Q: What does RPBE give for diffusion of the Si self-interstitial along the Σ5 (310)[001] symmetric tilt grain boundary in fluorite NiSi2 (remark: not checked against measurements; the defect's lowest form includes an antisite, and might come apart)?
A: The segregation energy relative to the same defect in bulk NiSi2 (negative = favourable) is -2.87 eV.

Q: What does HSE06 on r2SCAN geometries give for an O atom (bonded to 4 In; 3.37 Å from the defect) at an O vacancy (charge 0; the missing O was bonded to 2 In and 1 Zn; nearest metals In at 1.7 Å, In at 1.9 Å, Zn at 2.1 Å, In at 3.4 Å and In at 3.5 Å) in amorphous mixed oxide of indium, gallium and zinc in the atomic proportions 10:1:1 (remark: such values missed their lab check; a learned potential made the glass; it may ionize in a larger cell)?
A: The C_Q (e²qQ/h) of ¹⁷O is 2.25 MHz.